Simulation summary

RPBE//rev-vdW-DF2 run on CH3NC(CH3)NCH on Ru(10-15) (remark: the same calculation in rev-vdW-DF2 missed its lab check) finished: E_f [CH4(g)/NH3(g)/H2(g) reference] = 5.40 eV